Calculated properties

## monoclinic HfO2 (space group P21/c), N on O's site next to N on O's site, charge +2, spin 1, on the O site with 3 Hf at a mean 2.08 Å and the O site with 3 Hf at a mean 2.08 Å, about C1 symmetry, nucleus: Hf with 6 O at 2.03 to 2.27 Å and 1 N at 2.33 Å, 3.11 Å from the atom with the most spin, mean of 2 alike
hybrid DFT (HSE06) results
remark: the isotropic part lacks core polarization
principal component of A(¹⁷⁷Hf) with the smallest absolute value: 30.4 MHz
intermediate-magnitude principal value of the ¹⁷⁷Hf hyperfine tensor: 30.6 MHz
¹⁷⁷Hf A-tensor eigenvalue of largest magnitude: 39.9 MHz

## polar Pca2_1 Hf0.5Zr0.5O2(001) slab between the Ti faces of two TiN(111) electrodes shorted together, ordered alloy slab spanning 8 cation planes, NaCl-structure TiN constrained to the film's in-plane lattice, one domain, abrupt interfaces, 1/2 extra fluorine per outermost cation at the top interface, P referenced to cubic fluorite and pointing at that interface
r2SCAN+rVV10 results
remark: not checked against measurements; the reference film became distorted at an interface; includes any change in the interface's reconstruction
energy change from the stoichiometric interface (relative to F2 at 0 K, uncorrected): -5.07 eV per F added